DFT results

O vacancy in CaGa2O4 (Pna21) (site 4a at 0.09 0.13 0.52, in the growth that favours it most) was studied in r2SCAN with HSE06 band edges (remark: further charges may be stable), where its formation energy with Fermi level at valence band top (charge +2) equals -4.91 eV, its formation energy with Fermi level at valence band top (charge +1) equals -1.49 eV and its formation energy with Fermi level at valence band top (charge 0) equals 0.99 eV.

The N$_{\mathrm{P}}$-V$_{\mathrm{P}}$ associate in zinc-blende indium monophosphide was studied in hybrid DFT (HSE06) (remark: shallow levels aren't counted), where its highest stable charge equals 3 e and its lowest stable charge equals -1 e.

A N$_{\mathrm{Si}}$ center in LiSi$_2$N$_3$ (Cmc2$_1$, no. 36) was studied in hybrid DFT (HSE06), where its transition level above valence band (+1/0) equals 1.74 eV, its transition level below conduction band (+1/0) equals 4.77 eV, its transition level above valence band (0/-1) equals 2.14 eV, its transition level below conduction band (0/-1) equals 4.37 eV, its transition level above valence band (-1/-2) equals 3.84 eV and its transition level below conduction band (-1/-2) equals 2.67 eV.

The (111) surface of Cs2TaCl6 (Fm-3m) (ending in Cs over 3 Cl, from the bulk band edges) was studied in r2SCAN+rVV10, where its ionization energy equals 3.91 eV.

The (001) surface plane of BaS$_3$ (barium trisulfide) (P-42$_1$m, no. 113) (outermost layer 2 S, subsurface S) was studied in r2SCAN+rVV10, where its outer atoms move out from slab middle (S) equals -0.12 Å.

N on Si's site in BaSi7N10 (Pc) (site 2a at 0.42 0.03 0.34) was studied in r2SCAN with HSE06 band edges (remark: further charges may be stable), where its transition level above valence band (+1/-1) equals 1.45 eV, its transition level below conduction band (+1/-1) equals 3.82 eV, its transition level above valence band (-1/-2) equals 3.31 eV, its transition level below conduction band (-1/-2) equals 1.97 eV, its transition level above valence band (-2/-3) equals 3.77 eV and its transition level below conduction band (-2/-3) equals 1.50 eV.

Within r2SCAN+rVV10, a neutral V$_{\mathrm{Zn}}$ center in stannite Cu$_2$ZnSiTe$_4$ (I-42m, no. 121) (under zinc-rich conditions) is found to have a unrelaxed formation energy of 1.32 eV and a change of net moment of 0.0 μB.

A Sb$_{\mathrm{Sn}}$ center in Janus SnSeS (under the most favorable growth conditions for the defect) was studied in r2SCAN+rVV10 with HSE06 band edges, where its formation energy with Fermi level in mid gap equals 0.34 eV.